Calculated properties

Ge(110), with one H on each top Ge atom, after replacing 6.6 H per nm² by Br, removal of one surface atom as GeBr2(g), 1.36 nm² cell
functional: r2SCAN+rVV10
remark: not checked against measurements; an upper bound
removal energy at the easiest site found, with any ligands taken from the surface: 2.85 eV

amorphous mixed oxide of indium, gallium and zinc in the atomic proportions 2:1:2, Zn atom (bonded to 5 O; 3.73 Å from the defect) at interstitial H (charge -1; as H on metal; nearest metals Zn at 1.6 Å, In at 1.9 Å, Ga at 3.4 Å, Zn at 3.5 Å and Zn at 3.5 Å)
functional: HSE06 on r2SCAN geometries
remark: such values missed their lab check; a learned potential made the glass; usually not the lowest form at this charge
⁶⁷Zn quadrupolar coupling constant C_Q: 13.9 MHz

slab model of the monoclinic ZrO2 (-111) surface (P21/c, free-standing, 6 cation layers), 2×1 cell, bare, doped with 2 La for Zr and 1 O vacancy per 89 Å² cell, dopants in the outermost cation layer
functional: r2SCAN on r2SCAN+rVV10 geometries
remark: the same calculation in r2SCAN+rVV10 missed its lab check
La segregation energy with respect to the middle of the slab (negative values favour segregation): -1.682 eV per La

hydroxylated α-cristobalite SiO2(101) (single silanols, 4.9 OH/nm²), reaction O-Zr(NEtMe)3* + H2 → O-ZrH(NEtMe)2* + HNEtMe (co-reactant's ligand exchange; following O-H* + Zr(NEtMe)4 → O-Zr(NEtMe)3* + HNEtMe; the grafted Zr is bonded to one O and one OH of the surface), 1.63 nm² cell
functional: rev-vdW-DF2//r2SCAN+rVV10
remark: r2SCAN+rVV10 missed its lab check on barriers; a barrierless path may exist
E(TS) − E(adsorbed reactants): 1.04 eV
ΔE‡ relative to separated reactants: 0.93 eV
E(TS) − E(adsorbed products): 0.57 eV
overall Ea (max. rise from any state to a later state, incl. desorption): 1.44 eV

pristine (10-10) face of AlN, ordered monolayer of the carboxylic acid C7H6O2 (R-COOH → RCOO* + H*, R = phenyl, H* on a surface anion)
functional: BEEF-vdW on rev-vdW-DF2 geometries
remark: not checked against measurements; a small difference, which magnifies errors
energy change per molecule added on taking the packing density from 2.59 to 3.24 per nm² (negative if energy is released): -4.7 eV
energy change per molecule added on taking the packing density from 3.24 to 4.32 per nm² (negative if energy is released): -2.6 eV

Al3Ti (I4/mmm), free-standing 0.91 nm thick (112) film, D022 structure, 4 atomic layers
functional: RPBE on rescaled r2SCAN geometries
remark: not checked against measurements
energy per atom relative to the bulk crystal at 0 K: 0.301 eV atom⁻¹
excess energy per unit nominal surface area at 0 K: 1.37 J m⁻²

unimolecular dissociation pathway Cr(CO)5(PF3)⁻ → PF3⁻ + Cr(CO)5 in vacuum
functional: ωB97M-V//ωB97X-D3(BJ)
remark: not checked against measurements
E_diss at 0 K: 2.49 eV

zinc-blende BP (F-43m, no. 216), Au incorporated on the B sublattice (Au_B)
functional: G0W0 from r2SCAN + r2SCAN relaxation energies
remark: spin-orbit coupling matters here, and is left out; less sure for a partly filled d or f shell; a charge may not be stable; not converged with the cell's size; not checked against measurements
trap level Et − Ev (2+/+): -0.07 eV

pseudomorphic Al0.25Ga0.75N layer on a GaN(0001) substrate, N atom (bonded to 4 Ga at 1.93 to 1.97 Å; 3.2 Å from the defect's centre; 4.2 Å into the GaN from the interface at the Ga face (0001) of GaN) at an N vacancy (charge +1; 4.2 Å into the GaN from the interface at the Ga face (0001) of GaN) in a stack
functional: PBEsol ΔSCF on HSE06 geometries
remark: atoms' shifts narrowly missed their lab check; one small model of the interface; the alloy is an ordered stand-in
ΔEB(N 1s) relative to the same atom in the defect-free system: 0.36 eV
initial-state term of ΔEB(N 1s) relative to the same atom in the defect-free model: 0.48 eV
N 1s chemical shift due to final-state effects, relative to the same atom in the defect-free system: -0.12 eV

aqueous-phase Si–O bond scission via O-attack of NH2OH on the SiO2 model cluster SiF3-OSiH3, 3 further explicit waters, etchant at 1 mol/L, associative path
functional: PBE0-D3(BJ)/SMD//B3LYP-D4
remark: this method missed its lab check
G(reactant complex) − G(separated reactants) at 25 °C: 28.3 kJ mol⁻¹
G(TS1) − G(separated reactants) for Si–O formation at 25 °C: 29.4 kJ mol⁻¹
ΔG of the first intermediate (adduct) vs. separated reactants at 25 °C: 20.4 kJ mol⁻¹
Gibbs free energy of the second transition state (H transfer) relative to the separated reactants at 25 °C: 24.0 kJ mol⁻¹
ΔG of the second intermediate vs. separated reactants (adduct, 25 °C): -15.9 kJ mol⁻¹
Gibbs energy of the third activated complex (Si-O bond forming) minus the summed Gibbs energies of the individual reactants at 25 °C: 5.6 kJ mol⁻¹

monoclinic HfO2 (P21/c), F on O's site next to Mg on Hf's site, charge 0, spin 1/2, on the O site with 3 Hf at a mean 2.08 Å, about C1 symmetry, nucleus: Hf with 7 O at 2.04 to 2.23 Å, 2.23 Å from the atom with the most spin
functional: HSE06 hybrid DFT
remark: this charge is never the stable one
Voronoi spin population of the atom: -0.012 electrons
spin-up minus spin-down p occupation in the atom's PAW sphere: -0.001 electrons
Nd↑ − Nd↓ in the atom's PAW sphere: -0.012 electrons

the gas-phase dissociation V(SMe)4 → V(SMe)3 + SMe
functional: PBE0-D3(BJ)//ωB97X-D3(BJ)
remark: not checked against measurements
dissociation energy at 0 K: 2.59 eV

reaction AlH2(iPr-amd)* → AlH2* + iPr-amd* on Al-terminated NiAl(100), iPr-amd: N,N'-diisopropylacetamidinate
functional: rev-vdW-DF2
remark: this method puts whole depositions too far uphill
energy change of the surface reaction, each species adsorbed on its own: -0.21 eV

SnO2 (P42/mnm) with I on 1.04% of the O sites (5.7×10²⁰ cm⁻³), periodic array of neutral dopants, at the undoped r2SCAN lattice, site symmetry m, no spin-orbit coupling
functional: r2SCAN meta-GGA
remark: the same calculation in HSE06 missed its lab check; another form is close in energy, and other methods may prefer it
ΔEBM (pristine host, rigid-band model, equal electron density): 1.027 eV
optical effective mass of the undoped host in the rigid-band approximation at the same electron concentration: 0.344 m_0
unscreened intraband plasma energy ħω_p of the dopant-free host with the Fermi level rigidly shifted to the same electron density: 1.52 eV

Ir (Fm-3m, no. 225), randomly placed Sn atoms on Ir sites, 2.9 per 100 lattice sites
functional: DFT (PBEsol)
minimum Sn–Sn nearest-neighbor distance: 2.91 Å
smallest separation between any tin atom and its nearest iridium neighbour: 2.68 Å
minimum Ir–Ir nearest-neighbor distance: 2.64 Å

gaseous SO(OH)2, name: sulfurous acid
functional: binary-encounter-Bethe (BEB) theory on G0W0 levels//ωB97X-D3(BJ)
remark: not checked against measurements
total ionisation cross section σ_ion for 12 eV electrons: 0.0570 Å²
total ionisation cross section σ_ion for 15 eV electrons: 0.584 Å²
total ionisation cross section σ_ion for 20 eV electrons: 2.02 Å²
total ionisation cross section σ_ion for 30 eV electrons: 4.58 Å²
total ionisation cross section σ_ion for 50 eV electrons: 7.15 Å²
total ionisation cross section σ_ion for 70 eV electrons: 8.03 Å²

tetragonal SrTiO3 (I4/mcm), Pd on Ti's site, charge 0, atom: O with 1 Ti at 1.94 Å, 1 Pd at 1.98 Å and 4 Sr at 2.65 to 2.86 Å, 2.0 Å from the defect
functional: r2SCAN ΔSCF
remark: such values missed their lab check
ΔEB(O 1s) relative to the same site in the perfect lattice: 0.28 eV
O 1s core-level binding energy shift relative to the average over O sites in the perfect crystal: 0.27 eV
O 1s BE shift due to initial-state effects, relative to the same lattice site in the pristine bulk: 0.48 eV
final-state relaxation contribution to the O 1s BE shift from the perfect-lattice value at the same site: -0.20 eV

polar orthorhombic ZrO2 (space group Pca2_1) with 3.12% of the cations replaced by La and 1.56% of the anions replaced by Cl, stress-free, one quasi-random Zr31LaO63Cl cell, uniform polarization reversal through the tetragonal structure
functional: DFT (PBEsol)
remark: the same calculation in r2SCAN+rVV10 missed its lab check; real films switch at far lower fields
intrinsic coercive field from max. dE/dP along the path, forward switching: 11.5 MV/cm
Ec,int from the path's maximum slope, backward direction: 11.0 MV/cm

intermediate in the aqueous cleavage of the Si-O bond of Si(OH)3-OPO(OH)2 (a cluster model of phosphosilicate glass) by two HF, 3 further explicit waters, etchant at 1 mol/L, its parts already together, associative path; at this point: adduct
functional: ωB97M-V/SMD//B3LYP-D4
Wiberg bond index of the Si–O bond to the leaving group: 0.48
IAO charge on the central Si atom: 1.93 e
IAO partial charge of the leaving oxygen atom: -0.98 e
WBI(Si–F, new bond): 0.52

rock salt Zn0.67Mg0.33O with Al on 12.5% of the cation sites and compensating vacancies on 6.25% of the cation sites, stress-free, one quasi-random Zn23Mg16Al6O48 cell
functional: HSE06 on r2SCAN+rVV10 geometries
remark: not checked against measurements
E_VBM − E_VBM(wurtzite), aligned at the anions: 0.05 eV
conduction-band offset relative to the wurtzite phase, aligned at the anions: 0.76 eV

periodic bulk crystal of LaF3 (P-3c1), etch reaction LaF3(s) + 2 CF3COOH(g) → LaF(CF3COO)2(g) + 2 HF(g)
functional: ωB97M-V//r2SCAN+rVV10
remark: only r2SCAN+rVV10 has a lab check's verdict
overall reaction energy per atom removed: 4.26 eV

single Co adatom on the Ta(110) surface whose outermost layer is one-quarter Ru
functional: transition-state theory on r2SCAN+rVV10
remark: not checked against measurements; the added element's arrangement is assumed; the prefactor is assumed, and may be tenfold off
single-path rate of place exchange between adatom and surface atom at 25 °C: 7e-05 s⁻¹
single-path rate of place exchange between adatom and surface atom at 100 °C: 0.16 s⁻¹
single-path rate of place exchange between adatom and surface atom at 250 °C: 1100 s⁻¹
single-path rate of place exchange between adatom and surface atom at 400 °C: 140000 s⁻¹

a-In-Zn-O (cation ratio In:Zn = 1:2), In atom (bonded to 5 O; to 6 O without the defect; 2.55 Å from the defect) at an O vacancy (charge +2; the missing O was bonded to 2 In and 2 Zn; nearest metals Zn at 2.2 Å, In at 2.5 Å, In at 2.6 Å, Zn at 2.7 Å and Zn at 3.1 Å)
functional: r2SCAN meta-GGA
remark: not checked against measurements; a learned potential made the glass; without the cell's charged background, about 0.2 eV higher per unit of positive charge; with the core hole its sign may differ
initial-state chemical shift of the In 1s binding energy from its mean in the defect-free film: 0.28 eV
initial-state ΔBE(In 1s) vs. the same atom without the defect: 0.47 eV

(0001) surface of β-Si3N4 terminated by NH2 (6.0 nm⁻²) and NH (6.0 nm⁻²), etch step (*N)2(*NH)SiCl + Cl2(g) → (*N)(*NH)SiCl2 + *NCl (Cl2 breaking the Si-N back bond (to *N)), 1.50 nm² cell
functional: r2SCAN+rVV10
slab HOMO energy vs. vacuum before the reaction step: -4.51 eV
lowest unoccupied level of the slab relative to the vacuum level before reaction: -0.60 eV
change in surface-normal dipole per cell with products adsorbed vs. the pre-reaction surface (outward positive): -0.42 e Å